Q: What does hybrid DFT (HSE06) give for an YPdGe$_{2}$(001) slab [Cmcm] (8.5 Å thick)?
A: The E$_{vac}$ − E$_{F}$ is 4.10 eV.